Formula, Space group, System, Method, Remark, Result
hexagonal ScPt2Zn (10-10) surface, "P6_3/mmc, hexagonal", 11.1-Å-thick slab, DFT-PBEsol, -, work function 4.23 eV
tetragonal TaMo3W2Al2, "I4mm, tetragonal", -, DFT-HSE06, -, computed band gap 0.00 eV
Cd4HgS4Se, R3m, "(11-20) surface, 6.2 Å film", DFT-HSE06, -, surface energy 0.37 J/m2
gamma′-TiCo3, -, "iridium atom occupying a cobalt lattice site, on 1 of 24 sublattice sites", DFT-r2SCAN, "doubtful: the k-mesh, or the interpolation on it, may be too coarse", net spin moment of the cell 23.12 μB
cubic SrPtIn (001) surface, "P2_13, cubic", 7.0-Å-thick slab, vdW-DF3-opt1, -, density of states within about 0.2 eV of the Fermi level 0.442 states/eV per atom
rhombohedral SrZn2In (11-20) surface, "R3m, rhombohedral", 4.4-Å-thick slab, vdW-DF3-opt1, -, density of states within about 0.2 eV of the Fermi level 0.951 states/eV per atom
monoclinic CoAuCu4Sn6 (100) surface, "C2/m, monoclinic", 18.7-Å-thick slab, DFT-PBEsol, -, density of states within about 0.2 eV of the Fermi level 0.498 states/eV per atom
InAg6Ga, P4/mmm, -, MS-PBEl, -, density of states within about 0.4 eV of the Fermi level 0.301 states/eV per atom
orthorhombic Zr2MoSi6 (001) surface, "C222, orthorhombic", 13.4-Å-thick slab, DFT (LDA), doubtful: it includes the strain energy of another functional's geometry, surface energy 2.01 J/m2
orthorhombic GeSiC2 (100) surface, "Ama2, orthorhombic", 5.3-Å-thick slab, DFT-PBEsol, -, electron affinity 4.59 eV
NaN3, R-3m, "C substituting for N (4-fold site), 1 in 39", SevenNet-0 (machine-learned potential), -, substitution energy 2.42 eV
trigonal IrNi2Sb6, "P-31m, trigonal", -, r²SCAN+rVV10, doubtful: it includes the strain energy of another functional's geometry, energy of formation -0.23 eV/atom
triclinic HMnCl3, "P-1, triclinic", "ultrathin sheet, 1L", r²SCAN+rVV10, not the ground state, ionization energy 6.45 eV
trigonal Zr4Sb2AsP (11-20) surface, "P-3m1, trigonal", 3.8-Å-thick slab, vdW-DF-C09, -, density of states within about 0.2 eV of the Fermi level 0.573 states/eV per atom
Mg2Y3Au3In, Cm, "Hg substituting for Au (next to 2 In, 4 Mg and 3 Y), 1 in 9", r²SCAN+SOC, doubtful: it includes the strain energy of another functional's geometry, substitution energy 0.73 eV
cubic Fe3Al, "Fm-3m, cubic", "copper atom occupying an aluminum lattice site, on 1 of 8 sublattice sites", PBEsol+DMFT, -, largest lasting moment of a d shell in the paramagnet 2.182 μB; largest instantaneous moment of a d shell 2.522 μB